Simulation summary

Within r²SCAN+rVV10, the orthorhombic ScAlN2(110) [wurtzite (10-10)]/cubic PbTiO3(110) interface is found to have an interface separation energy of 1.78 J m⁻², a shortest nearest-neighbour distance across the interface of 1.79 Å and a potential step due to the interface dipole of 0.12 eV.

the interface between Nb(110) and corundum-type Al2O3(11−20) was studied in r²SCAN+rVV10 (remark: this method failed a lab check: a work of adhesion's change between two substrates), where its work of interfacial separation per unit area equals 2.25 J m⁻², its metal–substrate work of adhesion Wa (not exceeding 2σ_metal) equals 2.25 J m⁻² and its contact angle equals 95 °.

a-ScYO3 in contact with GaN was studied in dielectric-dependent PBE0 (remark: a learned potential made the glass), where its theoretical energy gap of the insulator equals 5.881 eV.

TiSi(001)/Si(111) interface with In substituted for Si (0.49×10¹⁴ atoms/cm²) was studied in r2SCAN (remark: a nearly equal site gives another shift; the contact is strongly strained; an idealized interface; this method failed its lab check), where its segregation energy relative to bulk silicon equals -0.91 eV and its energy of segregation to the interface from within TiSi equals -1.07 eV.

Within r2SCAN, PtAl2 on α-Ga2O3(0001) is found to have an interfacial energy γ of -2.53 J m⁻².

Within r²SCAN+rVV10, the cubic GaP(110)/trigonal GeO2(10-10) interface is found to have a shortest nearest-neighbour distance across the interface of 1.79 Å and a potential step due to the interface dipole of -1.44 eV.

Within r²SCAN+rVV10, the hexagonal Ru7B3(0001)/trigonal Ge2Sb2Te5(0001) interface (remark: this method failed a lab check: work of separation) is found to have an interface separation energy of 2.63 J m⁻².

Within r²SCAN+rVV10, the TiSi2(021) [Cmcm]/C15 YRh2(110) interface is found to have an interface separation energy of 4.13 J m⁻², a shortest nearest-neighbour distance across the interface of 2.28 Å and a contact potential difference (CPD) of 0.64 eV.

the cubic Co2MnSi(111)/fcc Ni(111) interface was studied in r²SCAN+rVV10, where its interface separation energy equals 4.31 J m⁻², its shortest nearest-neighbour distance across the interface equals 2.21 Å and its contact potential difference (CPD) equals -1.43 eV.

the hexagonal C(0001)/rock-salt MgO(100) interface was studied in r²SCAN+rVV10 (remark: this method failed a lab check: work of separation), where its interface separation energy equals 0.38 J m⁻².

Within r²SCAN with HSE06 band edges, the AuGa2/Si(001) metal-semiconductor junction (remark: this method failed its lab check) is found to have a Schottky barrier to the conduction band of 0.78 eV and a Schottky barrier to the valence band of 0.34 eV.

Within r2SCAN, the ZrC/ZnO(000-1) metal-semiconductor junction is found to have an interfacial energy γ of -3.18 J m⁻².

Within HSE06, chalcopyrite CuInTe2(103) deposited on chalcopyrite AgGaTe2(103), lattice match 2 (remark: not checked against measurements) is found to have a valence band offset Ev(CuInTe2) − Ev(AgGaTe2) of 0.21 eV and a conduction band offset Ec(CuInTe2) − Ec(AgGaTe2) of -0.02 eV.

Within r²SCAN+rVV10, the interface between Sr(111) and AlN(11−20) (remark: this method failed its lab check) is found to have a work of interfacial separation per unit area of 1.47 J m⁻², a metal–substrate work of adhesion Wa (not exceeding 2σ_metal) of 0.86 J m⁻² and a contact angle of 0 °.

Within r²SCAN+rVV10 with HSE06 band edges, SnSe(100) [Pnma] deposited on tetragonal AgAlSe2(101) is found to have a valence band offset Ev(SnSe) − Ev(AgAlSe2) of 0.39 eV and a conduction band offset Ec(SnSe) − Ec(AgAlSe2) of -0.94 eV.

hexagonal CaAgP(10-10) deposited on tetragonal BaAl2Te4(100) was studied in r²SCAN+rVV10 with HSE06 band edges, where its valence band offset Ev(CaAgP) − Ev(BaAl2Te4) equals 1.27 eV and its conduction band offset Ec(CaAgP) − Ec(BaAl2Te4) equals -0.60 eV.